DFT results

r2SCAN+rVV10 gives a freestanding Hf0.5Zr0.5O2 membrane with (101) faces and 5 cation layers, derived from the tetragonal P42/nmc polymorph (indexing cell: 3.6 × 3.6 × 5.2 Å, cation order: alternating Hf/Zr planes, H2O coverage: 3 per 45 Å² cell on each face) (remark: not checked against measurements; it may have no barrier to the lower form; sensitive to the arrangement of H; only metastable) a mean bond distance of OH bridging 3 cations on the side with the lower vacuum level of 2.32 angstrom and an average Bader charge of OH bonded to 3 cations on the surface with the lower vacuum level of -0.71 e.
r2SCAN+rVV10 gives a substrate-free (11-20) slab of 8 cation planes cut from hexagonal La2O3 (space group P-3m1) (orientation given for a 3.9 × 3.9 × 6.1 Å bulk cell, each surface carrying 2 adsorbed HF per 41 Å²) (remark: not checked against measurements) an average bond length of surface OH bridging 3 metal atoms of 2.64 angstrom and a Bader group charge averaged over surface OH species with 3-fold cation coordination of -0.76 e.